Computed values

Mn2TiS4 (space group Imma) by r2SCAN meta-GGA => vibrational free energy (50 K) 37 meV/atom, vibrational free energy (100 K) 34 meV/atom, vibrational free energy (200 K) 19 meV/atom, vibrational free energy (298 K) -7 meV/atom, vibrational free energy (600 K) -128 meV/atom, vibrational free energy (1000 K) -347 meV/atom
Ca2ZnBiN (space group P4/mmm) by r2SCAN meta-GGA => vibrational free energy (50 K) 33 meV/atom, vibrational free energy (100 K) 29 meV/atom, vibrational free energy (200 K) 10 meV/atom, vibrational free energy (298 K) -20 meV/atom, vibrational free energy (600 K) -155 meV/atom, vibrational free energy (1000 K) -392 meV/atom
AgCuAl2O4 (space group P-6m2) by r2SCAN meta-GGA => vibrational free energy (50 K) 75 meV/atom, vibrational free energy (100 K) 74 meV/atom, vibrational free energy (200 K) 66 meV/atom, vibrational free energy (298 K) 52 meV/atom, vibrational free energy (600 K) -25 meV/atom, vibrational free energy (1000 K) -181 meV/atom
CaAl2C2 (space group P-3m1) by r2SCAN meta-GGA => vibrational free energy (50 K) 76 meV/atom, vibrational free energy (100 K) 76 meV/atom, vibrational free energy (200 K) 71 meV/atom, vibrational free energy (298 K) 59 meV/atom, vibrational free energy (600 K) -11 meV/atom, vibrational free energy (1000 K) -158 meV/atom
Na3AuO2 (space group P42/mnm) by r2SCAN meta-GGA => vibrational free energy (50 K) 44 meV/atom, vibrational free energy (100 K) 41 meV/atom, vibrational free energy (200 K) 24 meV/atom, vibrational free energy (298 K) -1 meV/atom, vibrational free energy (600 K) -120 meV/atom, vibrational free energy (1000 K) -335 meV/atom
ZnNiTiO4 (space group Imma) by r²SCAN+U => vibrational free energy (50 K) 66 meV/atom, vibrational free energy (100 K) 65 meV/atom, vibrational free energy (200 K) 57 meV/atom, vibrational free energy (298 K) 42 meV/atom, vibrational free energy (600 K) -40 meV/atom, vibrational free energy (1000 K) -205 meV/atom
CrSi2 (space group Fddd) by r2SCAN meta-GGA => vibrational free energy (50 K) 61 meV/atom, vibrational free energy (100 K) 60 meV/atom, vibrational free energy (200 K) 54 meV/atom, vibrational free energy (298 K) 40 meV/atom, vibrational free energy (600 K) -40 meV/atom, vibrational free energy (1000 K) -203 meV/atom
β-AgVO3 (space group Cm) by r2SCAN meta-GGA => vibrational free energy (50 K) 63 meV/atom, vibrational free energy (100 K) 60 meV/atom, vibrational free energy (200 K) 47 meV/atom, vibrational free energy (298 K) 26 meV/atom, vibrational free energy (600 K) -75 meV/atom, vibrational free energy (1000 K) -265 meV/atom
InAl3P4 (space group P-43m) by r2SCAN meta-GGA => vibrational free energy (50 K) 52 meV/atom, vibrational free energy (100 K) 50 meV/atom, vibrational free energy (200 K) 39 meV/atom, vibrational free energy (298 K) 19 meV/atom, vibrational free energy (600 K) -80 meV/atom, vibrational free energy (1000 K) -269 meV/atom
C10H12Br2CuN4O2 (space group P-1) by r²SCAN+rVV10 => vibrational free energy (50 K) 197 meV/atom, vibrational free energy (100 K) 195 meV/atom, vibrational free energy (200 K) 188 meV/atom, vibrational free energy (298 K) 176 meV/atom, vibrational free energy (600 K) 121 meV/atom, vibrational free energy (1000 K) 9 meV/atom
Mn5CrO12 (space group C2/m) by r²SCAN+U+rVV10 => vibrational free energy (50 K) 82 meV/atom, vibrational free energy (100 K) 81 meV/atom, vibrational free energy (200 K) 76 meV/atom, vibrational free energy (298 K) 65 meV/atom, vibrational free energy (600 K) -1 meV/atom, vibrational free energy (1000 K) -143 meV/atom
Y3NiAlS7 (space group P63) by r2SCAN meta-GGA => vibrational free energy (50 K) 40 meV/atom, vibrational free energy (100 K) 37 meV/atom, vibrational free energy (200 K) 23 meV/atom, vibrational free energy (298 K) -2 meV/atom, vibrational free energy (600 K) -119 meV/atom, vibrational free energy (1000 K) -332 meV/atom
Gd5O4(SeO3)2Br3 (space group C2/m) by r2SCAN meta-GGA => vibrational free energy (50 K) 51 meV/atom, vibrational free energy (100 K) 48 meV/atom, vibrational free energy (200 K) 32 meV/atom, vibrational free energy (298 K) 8 meV/atom, vibrational free energy (600 K) -106 meV/atom, vibrational free energy (1000 K) -313 meV/atom
MnTa2S6 (space group C2/m) by r²SCAN+rVV10 => vibrational free energy (50 K) 45 meV/atom, vibrational free energy (100 K) 42 meV/atom, vibrational free energy (200 K) 29 meV/atom, vibrational free energy (298 K) 7 meV/atom, vibrational free energy (600 K) -102 meV/atom, vibrational free energy (1000 K) -305 meV/atom
Ba3NdRu2O9 (space group P63/m) by r2SCAN meta-GGA => vibrational free energy (50 K) 53 meV/atom, vibrational free energy (100 K) 50 meV/atom, vibrational free energy (200 K) 36 meV/atom, vibrational free energy (298 K) 13 meV/atom, vibrational free energy (600 K) -95 meV/atom, vibrational free energy (1000 K) -295 meV/atom
GeTe2 (space group I-42d) by r²SCAN+rVV10 => vibrational free energy (50 K) 20 meV/atom, vibrational free energy (100 K) 12 meV/atom, vibrational free energy (200 K) -18 meV/atom, vibrational free energy (298 K) -60 meV/atom, vibrational free energy (600 K) -231 meV/atom, vibrational free energy (1000 K) -519 meV/atom
B2 MnNi (space group Pm-3m) by r2SCAN meta-GGA => vibrational free energy (50 K) 38 meV/atom, vibrational free energy (100 K) 36 meV/atom, vibrational free energy (200 K) 23 meV/atom, vibrational free energy (298 K) 0.0 meV/atom, vibrational free energy (600 K) -113 meV/atom, vibrational free energy (1000 K) -323 meV/atom
Y3AgGeS7 (space group P63) by r2SCAN meta-GGA => vibrational free energy (50 K) 37 meV/atom, vibrational free energy (100 K) 34 meV/atom, vibrational free energy (200 K) 17 meV/atom, vibrational free energy (298 K) -10 meV/atom, vibrational free energy (600 K) -134 meV/atom, vibrational free energy (1000 K) -358 meV/atom
Ba2Sr2Y2Cu6O13 (space group Fmm2) by r2SCAN meta-GGA => vibrational free energy (50 K) 50 meV/atom, vibrational free energy (100 K) 48 meV/atom, vibrational free energy (200 K) 35 meV/atom, vibrational free energy (298 K) 13 meV/atom, vibrational free energy (600 K) -93 meV/atom, vibrational free energy (1000 K) -292 meV/atom
Sr2NdSbO6 (space group P21/c) by r2SCAN meta-GGA => vibrational free energy (50 K) 56 meV/atom, vibrational free energy (100 K) 53 meV/atom, vibrational free energy (200 K) 41 meV/atom, vibrational free energy (298 K) 21 meV/atom, vibrational free energy (600 K) -80 meV/atom, vibrational free energy (1000 K) -270 meV/atom
CaZnGeO4 (space group Cmcm) by r2SCAN meta-GGA => vibrational free energy (50 K) 67 meV/atom, vibrational free energy (100 K) 65 meV/atom, vibrational free energy (200 K) 56 meV/atom, vibrational free energy (298 K) 39 meV/atom, vibrational free energy (600 K) -49 meV/atom, vibrational free energy (1000 K) -220 meV/atom
Fe2TiO5 (space group C2/c) by r²SCAN+U => vibrational free energy (50 K) 68 meV/atom, vibrational free energy (100 K) 68 meV/atom, vibrational free energy (200 K) 60 meV/atom, vibrational free energy (298 K) 46 meV/atom, vibrational free energy (600 K) -33 meV/atom, vibrational free energy (1000 K) -194 meV/atom
CsPt2Se3 (space group R-3m) by r²SCAN+rVV10 => vibrational free energy (50 K) 25 meV/atom, vibrational free energy (100 K) 18 meV/atom, vibrational free energy (200 K) -7 meV/atom, vibrational free energy (298 K) -43 meV/atom, vibrational free energy (600 K) -198 meV/atom, vibrational free energy (1000 K) -464 meV/atom
AgRh(PO4)2 (space group P-1) by r2SCAN meta-GGA => vibrational free energy (50 K) 86 meV/atom, vibrational free energy (100 K) 85 meV/atom, vibrational free energy (200 K) 77 meV/atom, vibrational free energy (298 K) 62 meV/atom, vibrational free energy (600 K) -14 meV/atom, vibrational free energy (1000 K) -167 meV/atom
Gd2Zn(SO4)2(TeO3)2 (space group P-1) by r2SCAN meta-GGA => vibrational free energy (50 K) 77 meV/atom, vibrational free energy (100 K) 75 meV/atom, vibrational free energy (200 K) 65 meV/atom, vibrational free energy (298 K) 47 meV/atom, vibrational free energy (600 K) -42 meV/atom, vibrational free energy (1000 K) -213 meV/atom
2H-NbSe2 (space group P63/mmc) by r²SCAN+rVV10 => vibrational free energy (50 K) 32 meV/atom, vibrational free energy (100 K) 29 meV/atom, vibrational free energy (200 K) 12 meV/atom, vibrational free energy (298 K) -16 meV/atom, vibrational free energy (600 K) -146 meV/atom, vibrational free energy (1000 K) -376 meV/atom
Sc3AlO6 (space group Cmc21) by r2SCAN meta-GGA => vibrational free energy (50 K) 75 meV/atom, vibrational free energy (100 K) 75 meV/atom, vibrational free energy (200 K) 69 meV/atom, vibrational free energy (298 K) 56 meV/atom, vibrational free energy (600 K) -16 meV/atom, vibrational free energy (1000 K) -167 meV/atom
La3AlO (space group Pm-3m) by r²SCAN+rVV10 => vibrational free energy (50 K) 29 meV/atom, vibrational free energy (100 K) 24 meV/atom, vibrational free energy (200 K) 2 meV/atom, vibrational free energy (298 K) -31 meV/atom, vibrational free energy (600 K) -176 meV/atom, vibrational free energy (1000 K) -426 meV/atom
RhPS (space group P213) by r2SCAN meta-GGA => vibrational free energy (50 K) 57 meV/atom, vibrational free energy (100 K) 56 meV/atom, vibrational free energy (200 K) 48 meV/atom, vibrational free energy (298 K) 32 meV/atom, vibrational free energy (600 K) -56 meV/atom, vibrational free energy (1000 K) -229 meV/atom
MgAlO(PO4) (space group P21/c) by r2SCAN meta-GGA => vibrational free energy (50 K) 95 meV/atom, vibrational free energy (100 K) 95 meV/atom, vibrational free energy (200 K) 89 meV/atom, vibrational free energy (298 K) 77 meV/atom, vibrational free energy (600 K) 11 meV/atom, vibrational free energy (1000 K) -128 meV/atom
Rb2AgF5 (space group P4/mmm) by r2SCAN meta-GGA => vibrational free energy (50 K) 33 meV/atom, vibrational free energy (100 K) 28 meV/atom, vibrational free energy (200 K) 6 meV/atom, vibrational free energy (298 K) -27 meV/atom, vibrational free energy (600 K) -168 meV/atom, vibrational free energy (1000 K) -414 meV/atom
KBiO2 (space group C2/c) by r2SCAN meta-GGA => vibrational free energy (50 K) 43 meV/atom, vibrational free energy (100 K) 39 meV/atom, vibrational free energy (200 K) 21 meV/atom, vibrational free energy (298 K) -6 meV/atom, vibrational free energy (600 K) -130 meV/atom, vibrational free energy (1000 K) -352 meV/atom